DFT results

formula, symmetry, system, functional, calculated band gap [eV], observed
LiNbO3-type ZnGeO3, R3c, "-2.4% biaxial strain in the (11-20) plane, other dimensions held", hybrid DFT (HSE06), 4.22, -
In3Al2P3As2, Cm, -, hybrid DFT (HSE06), 1.83, -
HfMgF6, "P-31c, no. 163", -, DFT (r2SCAN), 8.54, -
Pt10Mg2As3P, "C2, no. 5", in the Mg2Ni10As3P lattice, DFT (r2SCAN), 0.00, -
Cu3Nb, "Fm-3m, no. 225", -, vdW-DF2, 0.00, -
La2TaNbN4O2, Pm, on the lattice of Y2TaNbN4O2, LAK, 2.58, -
As2SSe2, "C2/m, no. 12", at 0.5 GPa, HSE06+D3(BJ), 1.11, "As2SSe2 (amorphous) at ambient pressure: optical gap = 1.62 eV (298 K, photon energy where absorption coefficient is about 8 cm-1, optical transmission)"
Zr2Ti4GeAs2, Amm2, -, hybrid DFT (HSE06), 0.00, -